Computed values

revPBE+D3(BJ) gives cinnabar (mercury sulfide) (P3221) ((0001)-plane biaxial strain: -3%, cell clamped out of plane) a lowest optical-branch frequency at the BZ center (negative for an imaginary mode) of 38.17 cm⁻¹.
EAM (force field) predicts that Fe2PtPd3Ni6 (Pmm2) has a lowest optical-branch frequency at the BZ center (negative for an imaginary mode) of 75.57 cm⁻¹.
PET-MAD-S 1.6 (machine-learned potential) predicts that D022 vanadium trialuminide (I4/mmm) ((001) in-plane biaxial strain of +1.2%) has a lowest optical-branch frequency at the BZ center (negative for an imaginary mode) of 248.0 cm⁻¹.
SevenNet-l3i5+D3(BJ) (machine-learned potential) gives Al2SeS (R3m) a lowest optical-branch frequency at the BZ center (negative for an imaginary mode) of 59.22 cm⁻¹.
r2SCAN gives ScIn3N4 (P3m1) a lowest optical-branch frequency at the BZ center (negative for an imaginary mode) of 68.02 cm⁻¹.
PBEsol gives Al5P4As (Imm2) (-1% uniaxial strain along [100]) a lowest optical-branch frequency at the BZ center (negative for an imaginary mode) of 85.31 cm⁻¹.
PET-OMat-S (machine-learned potential) predicts that ZrB2 (zirconium diboride) (P6/mmm) (using the TaB2 cell parameters) has a lowest optical-branch frequency at the BZ center (negative for an imaginary mode) of 537.4 cm⁻¹.
r2SCAN gives Hg2SnS3 (P-3m1) a lowest optical-branch frequency at the BZ center (negative for an imaginary mode) of -38.91 cm⁻¹.